First-principles data

* Fe4CoSb4 (I4/m): SevenNet-l3i5 (machine-learned potential) elastic constant C44 12.32 GPa, highest zone-centre vibration of the computed cell 214.6 cm⁻¹, Poisson's ratio (Hill average) 0.411, longitudinal speed of sound in a polycrystal 3.376 km/s, transverse speed of sound in a polycrystal 1.310 km/s, elastic Debye temperature 169.1 K
* TiCoSi (P-62m), Cd substituting for Si (next to 3 Co and 6 Ti), 1 in 9: HSE06 (remark: doubtful: the average over energy may be far from the value at the Fermi level itself, and can even change the other way) density of states within about 0.4 eV of the Fermi level 0.352 states/eV per atom
* CdHg2S3 (I-4m2), neutral S self-interstitial, 30-atom cell: BLYP calculated gap between filled and empty levels 0.036 eV
* YRuPdSi2 (I-4m2), neutral Y antisite on the Ru site, 25-atom cell: PBEsol density of states within about 0.4 eV of the Fermi level 0.374 states/eV per atom